Computed values

1. 4H-carborundum, Cu incorporated on the Si sublattice, on the 2b site with 4 C neighbours at a mean 1.89 Å: r2SCAN (remark: the spin is unsure) local moment on the Cu atom (charge -2, in its PAW sphere) 0.36 μB